Compound  Space group  Functional  Result
Mg$_{2}$Rh$_{4}$GaSi  P4/mmm  r2SCAN  Im ε$_{inter}$ at ħω = 0.5 eV 14; Im ε$_{inter}$ at ħω = 0.75 eV 17; Im ε$_{inter}$ at ħω = 1 eV 20; Im ε$_{inter}$ at ħω = 1.25 eV 24; Im ε$_{inter}$ at ħω = 1.5 eV 23; Im ε$_{inter}$ at ħω = 2 eV 18
YTi$_{4}$Ru$_{5}$  P4/mmm  r2SCAN  Im ε$_{inter}$ at ħω = 0.5 eV 28; Im ε$_{inter}$ at ħω = 0.75 eV 24; Im ε$_{inter}$ at ħω = 1 eV 22; Im ε$_{inter}$ at ħω = 1.25 eV 23; Im ε$_{inter}$ at ħω = 1.5 eV 26; Im ε$_{inter}$ at ħω = 2 eV 36
YPt$_{2}$Si$_{2}$  P4/nmm  r2SCAN  Im ε$_{inter}$ at ħω = 3 eV 10; Im ε$_{inter}$ at ħω = 5 eV 8.4
Pt$_{2}$AlSn$_{4}$  R$\bar{3}$m  r2SCAN  Im ε$_{inter}$ at ħω = 3 eV 15; Im ε$_{inter}$ at ħω = 5 eV 6.8
LaNi$_{3}$Au$_{2}$  P6/mmm  r2SCAN  Im ε$_{inter}$ at ħω = 0.5 eV 52; Im ε$_{inter}$ at ħω = 0.75 eV 61; Im ε$_{inter}$ at ħω = 1 eV 43; Im ε$_{inter}$ at ħω = 1.25 eV 35; Im ε$_{inter}$ at ħω = 1.5 eV 25; Im ε$_{inter}$ at ħω = 2 eV 21
Cu3Zn3Ga  Cmmm  r2SCAN  Im ε$_{inter}$ at ħω = 3 eV 12; Im ε$_{inter}$ at ħω = 5 eV 5.8
Mo3Al2Si4  C2  r2SCAN  Im ε$_{inter}$ at ħω = 0.5 eV 25; Im ε$_{inter}$ at ħω = 0.75 eV 12; Im ε$_{inter}$ at ħω = 1 eV 6.8; Im ε$_{inter}$ at ħω = 1.25 eV 7.4; Im ε$_{inter}$ at ħω = 1.5 eV 10; Im ε$_{inter}$ at ħω = 2 eV 15
RuPd3In4  P4/mmm  r2SCAN  Im ε$_{inter}$ at ħω = 0.5 eV 47; Im ε$_{inter}$ at ħω = 0.75 eV 34; Im ε$_{inter}$ at ħω = 1 eV 29; Im ε$_{inter}$ at ħω = 1.25 eV 20; Im ε$_{inter}$ at ħω = 1.5 eV 16; Im ε$_{inter}$ at ħω = 2 eV 10
BaZnGa  C2/m  r2SCAN  Im ε$_{inter}$ at ħω = 3 eV 13; Im ε$_{inter}$ at ħω = 5 eV 5.0
Zr4NiN2  Cmcm  r2SCAN  Im ε$_{inter}$ at ħω = 0.5 eV 56; Im ε$_{inter}$ at ħω = 0.75 eV 39; Im ε$_{inter}$ at ħω = 1 eV 30; Im ε$_{inter}$ at ħω = 1.25 eV 23; Im ε$_{inter}$ at ħω = 1.5 eV 19; Im ε$_{inter}$ at ħω = 2 eV 16
TiNbAuGa  Pmmm  r2SCAN  Im ε$_{inter}$ at ħω = 0.5 eV 96; Im ε$_{inter}$ at ħω = 0.75 eV 52; Im ε$_{inter}$ at ħω = 1 eV 41; Im ε$_{inter}$ at ħω = 1.25 eV 31; Im ε$_{inter}$ at ħω = 1.5 eV 22; Im ε$_{inter}$ at ħω = 2 eV 15
SrNbO3  Imma  r2SCAN  Im ε$_{inter}$ at ħω = 0.5 eV 0.97; Im ε$_{inter}$ at ħω = 0.75 eV 0.31; Im ε$_{inter}$ at ħω = 1 eV 0.21; Im ε$_{inter}$ at ħω = 1.25 eV 0.19; Im ε$_{inter}$ at ħω = 1.5 eV 0.17; Im ε$_{inter}$ at ħω = 2 eV 0.14
ZrPd7  I4/mmm  r2SCAN  Im ε$_{inter}$ at ħω = 3 eV 14; Im ε$_{inter}$ at ħω = 5 eV 6.9
Sr$_{2}$Nb$_{5}$O$_{9}$  P4/mmm  r2SCAN  Im ε$_{inter}$ at ħω = 3 eV 5.6; Im ε$_{inter}$ at ħω = 5 eV 4.2
FeNi$_{2}$Cu  Pmmm  r2SCAN  Im ε$_{inter}$ at ħω = 0.5 eV 44; Im ε$_{inter}$ at ħω = 0.75 eV 24; Im ε$_{inter}$ at ħω = 1 eV 22; Im ε$_{inter}$ at ħω = 1.25 eV 29; Im ε$_{inter}$ at ħω = 1.5 eV 30; Im ε$_{inter}$ at ħω = 2 eV 23
Sc$_{2}$Rh$_{5}$SnGe$_{2}$  P4/mbm  r2SCAN  Im ε$_{inter}$ at ħω = 0.5 eV 56; Im ε$_{inter}$ at ħω = 0.75 eV 33; Im ε$_{inter}$ at ħω = 1 eV 23; Im ε$_{inter}$ at ħω = 1.25 eV 21; Im ε$_{inter}$ at ħω = 1.5 eV 18; Im ε$_{inter}$ at ħω = 2 eV 19
TiGeSi  Fdd2  r2SCAN  Im ε$_{inter}$ at ħω = 0.5 eV 24; Im ε$_{inter}$ at ħω = 0.75 eV 29; Im ε$_{inter}$ at ħω = 1 eV 27; Im ε$_{inter}$ at ħω = 1.25 eV 26; Im ε$_{inter}$ at ħω = 1.5 eV 23; Im ε$_{inter}$ at ħω = 2 eV 21
Sr$_{2}$Zn$_{2}$Sn  C2/m  r2SCAN  Im ε$_{inter}$ at ħω = 3 eV 12; Im ε$_{inter}$ at ħω = 5 eV 4.0
Ba2ScTaSe6  R-3m  r²SCAN+rVV10  Im ε$_{inter}$ at ħω = 0.5 eV 1.1; Im ε$_{inter}$ at ħω = 0.75 eV 2.9; Im ε$_{inter}$ at ħω = 1 eV 5.8; Im ε$_{inter}$ at ħω = 1.25 eV 9.8; Im ε$_{inter}$ at ħω = 1.5 eV 13; Im ε$_{inter}$ at ħω = 2 eV 8.6
Zr$_{4}$AuGaN$_{2}$  P$\bar{6}$m2  r2SCAN  Im ε$_{inter}$ at ħω = 3 eV 14; Im ε$_{inter}$ at ħω = 5 eV 6.4
Zr$_{2}$TeSe$_{2}$  C2/c  r2SCAN  Im ε$_{inter}$ at ħω = 0.5 eV 21; Im ε$_{inter}$ at ħω = 0.75 eV 23; Im ε$_{inter}$ at ħω = 1 eV 18; Im ε$_{inter}$ at ħω = 1.25 eV 14; Im ε$_{inter}$ at ħω = 1.5 eV 9.4; Im ε$_{inter}$ at ħω = 2 eV 6.4
CaScMg$_{2}$  P4/mmm  r2SCAN  Im ε$_{inter}$ at ħω = 3 eV 7.3; Im ε$_{inter}$ at ħω = 5 eV 3.9
Magnéli phase V$_{5}$O$_{9}$  P$\bar{1}$  r²SCAN+U  Im ε$_{inter}$ at ħω = 0.5 eV 12; Im ε$_{inter}$ at ħω = 0.75 eV 12; Im ε$_{inter}$ at ħω = 1 eV 12; Im ε$_{inter}$ at ħω = 1.25 eV 8.1; Im ε$_{inter}$ at ħω = 1.5 eV 6.6; Im ε$_{inter}$ at ħω = 2 eV 3.8
LaNi3PdGa  P2/m  r2SCAN  Im ε$_{inter}$ at ħω = 3 eV 10; Im ε$_{inter}$ at ħω = 5 eV 6.3
ScMgZr$_{2}$O  P4/mmm  r2SCAN  Im ε$_{inter}$ at ħω = 0.5 eV 54; Im ε$_{inter}$ at ħω = 0.75 eV 31; Im ε$_{inter}$ at ħω = 1 eV 28; Im ε$_{inter}$ at ħω = 1.25 eV 25; Im ε$_{inter}$ at ħω = 1.5 eV 19; Im ε$_{inter}$ at ħω = 2 eV 17
Pr$_{5}$B$_{2}$C$_{5}$  P4/ncc  r2SCAN  Im ε$_{inter}$ at ħω = 3 eV 6.2; Im ε$_{inter}$ at ħω = 5 eV 7.7
Fe2PtAu  Pmmm  r2SCAN  Im ε$_{inter}$ at ħω = 3 eV 13; Im ε$_{inter}$ at ħω = 5 eV 6.9
Nb$_{4}$C$_{2}$BiAs  P$\bar{6}$m2  r2SCAN  Im ε$_{inter}$ at ħω = 3 eV 13; Im ε$_{inter}$ at ħω = 5 eV 12
ScHf$_{3}$Pt$_{4}$  Pm  r2SCAN  Im ε$_{inter}$ at ħω = 3 eV 13; Im ε$_{inter}$ at ħω = 5 eV 11
Ti3AuCN  P-3m1  r2SCAN  Im ε$_{inter}$ at ħω = 0.5 eV 79; Im ε$_{inter}$ at ħω = 0.75 eV 71; Im ε$_{inter}$ at ħω = 1 eV 53; Im ε$_{inter}$ at ħω = 1.25 eV 39; Im ε$_{inter}$ at ħω = 1.5 eV 29; Im ε$_{inter}$ at ħω = 2 eV 18
Pd$_{3}$Au$_{2}$Bi  P$\bar{3}$m1  r2SCAN  Im ε$_{inter}$ at ħω = 0.5 eV 63; Im ε$_{inter}$ at ħω = 0.75 eV 43; Im ε$_{inter}$ at ħω = 1 eV 29; Im ε$_{inter}$ at ħω = 1.25 eV 21; Im ε$_{inter}$ at ħω = 1.5 eV 18; Im ε$_{inter}$ at ħω = 2 eV 18
ZrPdAl2  P4/mmm  r2SCAN  Im ε$_{inter}$ at ħω = 3 eV 13; Im ε$_{inter}$ at ħω = 5 eV 9.7